According to r²SCAN+rVV10, SiMe3(NMe2) adsorbed on Ge(100)-(2×1), with one SH and one H on each dimer, and every SH on the same side of the row (coverage 0.78 per nm², intact) (remark: at best metastable, as a reacted form is lower in r2SCAN+rVV10) has a deformation energy of the surface of 0.22 eV, a deformation energy of the adsorbate of 0.05 eV, an interaction energy of the deformed adsorbate and surface of -0.82 eV and a nonlocal dispersion term of the adsorption energy of -0.35 eV. At the r²SCAN+rVV10 level, TMG on clean Au(111) (coverage 0.86 per nm², intact) (remark: the real surface's reconstruction is left out; at best metastable, as a reacted form is lower in r2SCAN+rVV10) shows a deformation energy of the surface of 0.01 eV, a deformation energy of the adsorbate of 0.27 eV, an interaction energy of the deformed adsorbate and surface of -1.11 eV and a nonlocal dispersion term of the adsorption energy of -0.52 eV. According to r²SCAN+rVV10, HNMe2 adsorbed on hydroxylated MgO(111), with 13.1 bridging OH per nm² (coverage 1.09 per nm², intact) has a deformation energy of the surface of 0.07 eV, a deformation energy of the adsorbate of 0.00 eV, an interaction energy of the deformed adsorbate and surface of -0.54 eV and a nonlocal dispersion term of the adsorption energy of -0.22 eV. According to r²SCAN+rVV10, WF6 adsorbed on GaN(0001), with three F for every four top Ga atoms (coverage 0.95 per nm², intact) (remark: the slab has an unscreened polarization field; a bond of the surface opens) has a deformation energy of the surface of 1.15 eV, a deformation energy of the adsorbate of 2.30 eV, an interaction energy of the deformed adsorbate and surface of -4.80 eV and a nonlocal dispersion term of the adsorption energy of -0.43 eV. According to r²SCAN+rVV10, N2 adsorbed on bare InP(110) (coverage 0.68 per nm², intact) has a deformation energy of the surface of 0.00 eV, a deformation energy of the adsorbate of 0.00 eV, an interaction energy of the deformed adsorbate and surface of -0.21 eV, a nonlocal dispersion term of the adsorption energy of -0.09 eV, a zero-point energy change on adsorption of 0.02 eV and a highest harmonic wavenumber of the adsorbate of 2425 cm-1. At the r²SCAN+rVV10 level, trisilylamine adsorbed on clean Al(111) (coverage 0.91 per nm², intact) shows a deformation energy of the surface of -0.01 eV, a deformation energy of the adsorbate of 0.04 eV, an interaction energy of the deformed adsorbate and surface of -0.52 eV and a nonlocal dispersion term of the adsorption energy of -0.33 eV. According to r²SCAN+rVV10, CF2 adsorbed on hydroxylated monoclinic ZrO2(-111), with 2.3 terminal OH, 2.3 bridging OH and 2.3 H2O per nm² (coverage 0.75 per nm², intact) (remark: at best metastable, as a reacted form is lower in r2SCAN+rVV10; a bond of the surface opens) has a deformation energy of the surface of 2.18 eV, a deformation energy of the adsorbate of 0.67 eV, an interaction energy of the deformed adsorbate and surface of -4.66 eV, a nonlocal dispersion term of the adsorption energy of -0.19 eV, a zero-point energy change on adsorption of 0.09 eV and a highest harmonic wavenumber of the adsorbate of 1168 cm-1. According to r²SCAN+rVV10, Sn(NMe2)4 adsorbed on bare Cu2O(111) (coverage 0.81 per nm², intact) has a deformation energy of the surface of 1.00 eV, a deformation energy of the adsorbate of 2.03 eV, an interaction energy of the deformed adsorbate and surface of -6.70 eV and a nonlocal dispersion term of the adsorption energy of -1.05 eV. At the r²SCAN+rVV10 level, Sn(NMe2)4 adsorbed on fluorinated bixbyite Y2O3(111), with 3.1 bridging F per nm² (coverage 0.52 per nm², intact) shows a deformation energy of the surface of 0.51 eV, a deformation energy of the adsorbate of 1.31 eV, an interaction energy of the deformed adsorbate and surface of -4.21 eV and a nonlocal dispersion term of the adsorption energy of -0.95 eV. At the r²SCAN+rVV10 level, acetylacetone (enol) adsorbed on α-cristobalite SiO2(101) with 4.9 Cl per nm² (coverage 0.61 per nm², intact) shows a deformation energy of the surface of 0.04 eV, a deformation energy of the adsorbate of 0.02 eV, an interaction energy of the deformed adsorbate and surface of -0.54 eV and a nonlocal dispersion term of the adsorption energy of -0.34 eV. According to r²SCAN+rVV10, InMe3 adsorbed on Si(111), with one F on each top Si atom (coverage 0.87 per nm², intact) (remark: an idealized termination) has a deformation energy of the surface of 0.01 eV, a deformation energy of the adsorbate of 0.00 eV, an interaction energy of the deformed adsorbate and surface of -0.37 eV and a nonlocal dispersion term of the adsorption energy of -0.24 eV. According to r²SCAN+rVV10, HBr adsorbate on zinc-blende ZnS(110) carrying one H<sub>2</sub>S per outermost Zn, a third of them dissociated (SH + H) (coverage 0.82 per nm², intact) (remark: at best metastable, as a reacted form is lower in r2SCAN+rVV10) has a deformation energy of the surface of 0.08 eV, a deformation energy of the adsorbate of 0.09 eV, an interaction energy of the deformed adsorbate and surface of -0.58 eV, a nonlocal dispersion term of the adsorption energy of -0.14 eV, a zero-point energy change on adsorption of 0.02 eV and a highest harmonic wavenumber of the adsorbate of 1667 cm-1.